{"formula": "fluorinated wz-ZnO(10-10), 11.9 F nm⁻²", "case": "ligand transfer F* + SiH2Cl2 → Cl* + SiH2FCl, which hands Cl to a top Zn atom (originally bonded to 4 F and 1 O), surface area of 1.34 nm² per cell", "xc": "transition-state theory on rev-vdW-DF2//r2SCAN+rVV10", "remark": "r2SCAN+rVV10 missed its lab check on barriers; the surface is metastable, as it has a lower form", "log10(rate/s⁻¹) per free site, from the gas at 1 Torr and 150 °C": -1.2, "log10(rate/s⁻¹) per free site, from the gas at 1 Torr and 250 °C": -0.8, "log10(rate/s⁻¹) per free site, from the gas at 1 Torr and 350 °C": -0.5, "common logarithm of the elementary-step rate constant in s⁻¹ at 150 °C, referenced to the adsorbed state": 5.7, "common logarithm of the elementary-step rate constant in s⁻¹ at 250 °C, referenced to the adsorbed state": 6.8, "common logarithm of the elementary-step rate constant in s⁻¹ at 350 °C, referenced to the adsorbed state": 7.6}
{"formula": "monoclinic HfO2", "sg": "P21/c", "case": "Ba on Hf's site next to S on O's site, charge +1, spin 1/2, on the O site with 3 Hf at a mean 2.08 Å, about C1 symmetry, nucleus: O with 3 Hf at 2.04 to 2.13 Å, 2.46 Å from the atom with the most spin", "xc": "HSE06", "remark": "this charge is never the stable one", "¹⁷O A_iso [MHz]": -29.9, "anisotropic part b of the ¹⁷O hyperfine interaction (A∥ = a_iso + 2b) [MHz]": -15.6, "nuclear quadrupole coupling constant of ¹⁷O [MHz]": 1.22, "quadrupole asymmetry parameter": 0.57, "net spin within the atom's Voronoi cell [electrons]": 0.095, "s-orbital spin population in the atom's PAW sphere [electrons]": 0.004}
{"formula": "cleavage of the Si–N bond of the silicon nitride cluster model Si(NH2)2(OH)-NHSiH3 by H3PO4 in aqueous solution", "case": "4 added explicit waters, c(etchant) = 1 mol/L, along the associative path", "xc": "r2SCAN-D4/SMD//B3LYP-D4", "remark": "this method missed its lab check; in ωB97M-V/SMD it lies below a neighboring minimum, so is no barrier from that side", "ΔG(isolated reactants → H-transfer TS4) at 25 °C [kJ/mol]": -50.8}
{"formula": "Mo interstitial in a-Ge2As3Se5", "case": "in charge state +3, EF = (E_VBM + E_CBM)/2, averaged over the most favourable site per cell", "xc": "HSE06 on r2SCAN geometries", "remark": "not checked against measurements; a learned potential made the glass; the guest binds to a flaw of the glass in some cells", "solution energy relative to a free Mo atom [eV]": -3.53}
{"formula": "a-InGaZnO4 model prepared by cooling at 3 K/ps", "case": "O atom (bonded to 1 In and 2 Ga; 3.97 Å from the defect) at an O vacancy (charge +2; the missing O was bonded to 1 Ga and 2 Zn; nearest metals Zn at 2.1 Å, Ga at 2.1 Å, Zn at 2.9 Å, In at 2.9 Å and Ga at 3.1 Å)", "xc": "LAK on r2SCAN geometries", "remark": "such values missed their lab check; a learned potential made the glass; includes a lasting rearrangement of the glass", "¹⁷O quadrupolar coupling constant C_Q [MHz]": 5.18}
{"formula": "third transition state in the aqueous cleavage of the Si-Si bond of SiH2-SiH2 in the ring SiH2(SiH2)5 (a cluster model of amorphous silicon) by HF2⁻", "case": "3 further explicit waters, etchant at 1 mol/L, associative path; at this point: 2 H transfers", "xc": "ωB97M-V/SMD//B3LYP-D4", "WBI of the Si–Si bond to the leaving group": 0.04, "IAO-derived charge of the silicon center [e]": 0.87, "partial charge on the leaving silicon from intrinsic atomic orbital analysis [e]": -0.10}
{"formula": "cubic boron nitride", "case": "Mg–C defect pair (MgB–CB), charge state -2", "xc": "r2SCAN", "remark": "such values missed their lab check", "ΔEB(N 1s) w.r.t. perfect bulk (initial-state approx., 1 atom, 2.7 Å from defect center) [eV]": -0.64, "ΔEB(N 1s) w.r.t. perfect bulk (initial-state approx., 1 atom, 2.9 Å from defect center) [eV]": -2.53, "ΔEB(N 1s) w.r.t. perfect bulk (initial-state approx., 1 atom, 3.0 Å from defect center) [eV]": -1.23, "ΔEB(N 1s) w.r.t. perfect bulk (initial-state approx., 1 atom, 3.5 Å from defect center) [eV]": -1.08, "ΔEB(N 1s) w.r.t. perfect bulk (initial-state approx., 1 atom, 4.7 Å from defect center) [eV]": -2.48}
{"formula": "bond-breaking step CH3CH2OH* → CH2CH2OH* + hydrogen adatom on rhodium (111) with a preadsorbed PF3 density of 3.0 nm⁻²", "case": "in-plane cell area 1.01 nm²", "xc": "harmonic transition-state theory on RPBE//rev-vdW-DF2", "remark": "any barrier to entering the layer is left out", "log10 of the reactive uptake coefficient at 300 °C, excluding site blocking by the layer": -13.1}
{"formula": "adsorbate-free rutile-type SnO2(110)", "case": "ordered monolayer of the thiol C10H5F17S (R-SH → RS* + H*, R = 1H,1H,2H,2H-perfluorodecyl, H* on a surface anion), 1.86 molecules/nm², 2 per cell", "xc": "rev-vdW-DF2", "remark": "not checked against measurements; sensitive to the slab's thickness", "SAM formation energy per molecule vs the unfunctionalized surface and gas-phase precursor (negative if exothermic) [eV]": -2.64, "ΔE_rxn per unit area (vs uncoated surface + gas, negative if exothermic) [eV/nm²]": -4.9}
{"formula": "zinc orthostannate (Zn2SnO4)", "sg": "#91", "case": "As atom occupying an O lattice site (AsO), site 8d, coordination Zn ×3, Sn ×1, d_avg = 2.04 Å", "xc": "r2SCAN with HSE06 band edges", "remark": "a charge may not be stable; the host's gap may be too narrow; this method missed its lab check", "charge-state transition level (+/2+) referenced to the VBM [eV]": 2.05, "charge-state transition level (+/2+) under the CBM [eV]": 1.22}
{"formula": "β-ZrF4 (-111) surface", "case": "reaction ZrBr3* + F* + HBr(g) → ZrBr4* + HF(g) at a top Zr atom (originally bonded to 6 F), surface area of 1.80 nm² per cell", "xc": "ωB97M-V//r2SCAN+rVV10", "remark": "not checked against measurements; a state may be metastable", "reaction energy of the ligand uptake step [eV]": 0.82}
{"formula": "InN (0001) growth surface, 2×2, with N adatoms and H surface coverage", "case": "reaction NH2(g) + H* → NH3(g) (abstraction by a radical) at a surface N adatom, A = 1.30 nm² per surface cell", "xc": "HSE06-D3(BJ)//r2SCAN+rVV10", "remark": "not checked against measurements; the surface has already gained unpaired spins", "adsorption energy prior to reaction, negative for binding [eV]": -1.35}
{"formula": "In-Ga-O in the amorphous phase (In:Ga at. ratio 1:5)", "case": "O atom (bonded to 1 In and 3 Ga at 1.87 to 2.29 Å), defect-free quenched configuration #8", "xc": "LAK on r2SCAN geometries", "remark": "such values missed their lab check; a learned potential made the glass", "¹⁷O quadrupolar coupling constant C_Q [MHz]": -3.17}
{"formula": "non-crystalline In–Ga–Zn oxide with [In]:[Ga]:[Zn] = 1:1:2", "case": "Ga atom (bonded to 4 O; 3.24 Å from the defect) at interstitial H (charge -1; as a hydroxyl; nearest metals Zn at 2.4 Å, Zn at 2.4 Å, Zn at 2.5 Å, Zn at 2.8 Å and In at 2.9 Å)", "xc": "LAK on r2SCAN geometries", "remark": "such values missed their lab check; a learned potential made the glass; it may ionize in a larger cell; metals trap two of the electrons, and in HSE06 such forms are almost never as stable as charge +1; includes a lasting rearrangement of the glass", "⁷¹Ga quadrupolar coupling constant C_Q [MHz]": 9.2}
{"formula": "epi-Si0.75Ge0.25 on (001) Si with no strain relaxation", "case": "Si atom (bonded to 3 Si at 2.35 to 2.40 Å; 2.1 Å from the defect's centre; 7.6 Å into the Si from the other interface) at a Si vacancy (charge -1; spin moment 1 μB; 7.5 Å into the Si from the interface) in a stack", "xc": "r2SCAN ΔSCF on HSE06 geometries", "remark": "atoms' shifts narrowly missed their lab check; one small model of the interface; the mean of any spin-split line; includes a move of the unpaired electrons, which photoemission may not show; the frozen core made Si's shifts 12% too large in test molecules", "Si 2p chemical shift relative to the same atom in the absence of the defect [eV]": -0.99}
{"formula": "monoclinic zirconia", "sg": "#14", "case": "F–Ga defect pair (F_i–Ga_Zr), charge 0, on the O site with 3 Zr at 2.05 to 2.16 Å, atom: Ga with 5 O at 1.91 to 2.34 Å, part of the defect", "xc": "r2SCAN ΔSCF", "remark": "such values missed their lab check, which had only other elements", "Ga 2p XPS chemical shift vs. Ga on the Zr site (q = -1) [eV]": 0.36, "initial-state contribution to the Ga 2p core-level shift relative to substitutional Ga on the Zr site in charge state -1 [eV]": 0.35, "final-state component of the Ga 2p CLS (vs. Ga_Zr with q = -1) [eV]": 0.01}
{"formula": "amorphous In-Ga oxide (In:Ga = 1:2)", "case": "O atom (neighbours Ga at 1.86 Å (which has 4 O), Ga at 1.90 Å (5 O), In at 2.07 Å (5 O); 3.8 Å from the defect) at an O vacancy (charge 0; the missing O was bonded to 1 In and 2 Ga; nearest metals Ga at 1.7 Å, In at 1.8 Å, Ga at 2.4 Å, Ga at 3.4 Å and Ga at 3.4 Å), 1 eV broadening, energy scale calibrated to ZnO's measured peak", "xc": "r2SCAN with a full core hole", "remark": "not checked against measurements; a learned potential made the glass; it may ionize in a larger cell", "σ_peak of the O K-edge absorption (single peak) [Mb]": 1.11}
{"formula": "amorphous In-Ga oxide (In:Ga = 1:1)", "case": "In atom (with a share of the trapped electrons; neighbours O at 2.12 and 2.22 Å; nearest metal Ga at 3.09 Å; 2.48 Å from the defect) at an O vacancy holding one H (charge -1; as H on metal; the missing O was bonded to 2 In and 1 Ga; nearest metals Ga at 1.9 Å, In at 2.3 Å, In at 2.5 Å, In at 3.6 Å and Ga at 3.7 Å)", "xc": "r2SCAN", "remark": "such values missed their lab check, which had only other elements; a learned potential made the glass; it may ionize in a larger cell; metals trap two of the electrons, and in HSE06 such forms are almost never as stable as charge +1; the sign means little, as η is near 1", "¹¹⁵In nuclear quadrupole coupling constant (C_Q) [MHz]": 365, "η (EFG)": 0.85}
{"formula": "LaCl3 (bulk)", "sg": "P63/m", "case": "etch reaction LaCl3(s) + 3 HI(g) → LaI3(g) + 3 HCl(g)", "xc": "rev-vdW-DF2//r2SCAN+rVV10", "remark": "only r2SCAN+rVV10 has a lab check's verdict", "energy change of the overall reaction per etched atom [eV]": 3.38}
{"formula": "α-cristobalite SiO2(101) surface with 4.9 single silanol groups per nm²", "case": "band of the skeletal bend at C bonded to O and Ru (mixed with the skeletal bend at Ru bonded to six C and O; bend of OH bonded to Ru and Si; the 3rd highest in wavenumber of 3 such; one mode per cell) at the reacting site after the step Ru(chd)(CO)3 → Ru(chd)(CO)2* + CO (chd = 1,3-cyclohexadiene), in-plane cell area of 1.6 nm²", "xc": "PBEsol", "remark": "such values missed their lab check in r2SCAN+rVV10; the product may have lower forms; less sure, as it couples to atoms that were held", "harmonic frequency ω [cm⁻¹]": 434}
{"formula": "anatase TiO2(001) with a terminal hydroxyl coverage of 4.7 OH/nm²", "case": "reaction O-H* + MgCp2 → O-Mg(C5H5)* + CpH (first ligand exchange), A = 1.28 nm² per surface cell", "xc": "r2SCAN+rVV10", "remark": "a structure isn't fully relaxed; charge probably enters the slab's conduction band, so it's sensitive to the k-mesh and method", "zero-point energy correction to the activation energy from the adsorbed state [eV]": -0.09}
{"formula": "diamond (carbon)", "case": "substitutional Cr (CrC), -1 charge state with 1 unpaired e⁻", "xc": "r2SCAN", "remark": "rough, as its electronic state depends on the k-points", "Cr self-force constant along the softest principal axis [eV/Å²]": 39.6, "Cr self-force constant in the principal direction of intermediate stiffness [eV/Å²]": 39.6, "on-site IFC of Cr (stiffest axis) [eV/Å²]": 43.5}
{"formula": "the reaction MoI4* → MoI3* + I* on Si-terminated Mo3Si(110) precovered with 7.4 CH3 per nm²", "case": "1.35 nm² cell", "xc": "harmonic transition-state theory on RPBE//rev-vdW-DF2", "remark": "the layer has a lower arrangement that the search missed; the layer rearranges into a higher form than its reference, and a lower one may exist; only an estimate, as no saddle converged; may be too fast, as any rise to the separated fragments isn't counted; the reactant is unbound in this method, so this means little", "log10(kf/s⁻¹) at 200 °C": -6.6, "log10(kf/s⁻¹) at 300 °C": -3.4, "log10(kf/s⁻¹) at 400 °C": -1.1}
{"formula": "HfS2(P-3m1):Nb_Hf 4.17%, 6.2×10²⁰ cm⁻³", "case": "bulk layered crystal, periodic array of neutral dopants, at the undoped r2SCAN+rVV10 lattice, site symmetry 2/m, no spin-orbit coupling", "xc": "LAK on r2SCAN+rVV10 geometries", "remark": "not checked against measurements; another form is close in energy, and other methods may prefer it", "theoretical mean energy of the lowest majority-spin Nb d gap level relative to the VBM [eV]": 0.75, "theoretical bottom of the lowest majority-spin Nb d level in the gap (above the valence band edge) [eV]": 0.70, "theoretical top of the lowest in-gap Nb d level in the majority-spin channel, above the VBM [eV]": 0.78, "filling of the lowest majority-spin Nb d level in the gap [%]": 100, "share on Nb of the lowest majority-spin Nb d level in the gap [%]": 62}